First-principles data

Sn2SSe (Pmn21), at 1.5 GPa by optB88-vdW -> calculated Eg^dir 0.985 eV
cubic Fe (Fm-3m, #225) by SevenNet-0 (machine-learned potential) -> incompressibility 36 GPa [experiment: Fe (phase not stated): bulk modulus 170.7 GPa (140 K)]
SrPbSn2O6 (Pmm2) by PBEsol -> atomic volume 13.6 Å3/atom
tetragonal Al4AsSb3 (I-42m, #121) by PBEsol -> transverse wave speed cT in a polycrystalline solid 2.736 km s⁻¹, Debye temperature from elastic wave velocities 300.1 K
trigonal CaCdZnSb2 (P3m1, #156), +1% (0001) biaxial strain by PBEsol -> strain perpendicular to the (0001) plane -0.827 %
W3S4Se2, sheet by r²SCAN -> calculated Eg^dir 1.839 eV
K2PtC2 (P-3m1), +5.4% shear strain between [11-20] and [1-100] by PBE -> E(ε) − E(0) 2.473 meV/atom, shear stress component 0.597 GPa
rhombohedral Ni3Cu3Sn2 (R-3m, #166) by PBE -> DOS within ~0.2 eV of EF 0.459 states/eV per atom